TASK gives interstitial H near the interface of amorphous Al2O3 on ZnO(11-20) (0.8 Å into the ZnO from interface 1, bonded to 1 O at charge +1, bonded to 2 Zn at charge -1) (remark: one site in one model; shallow levels aren't counted; its depth differs with its charge) a stable charge from the valence band maximum to the conduction band minimum of ZnO of 1 e.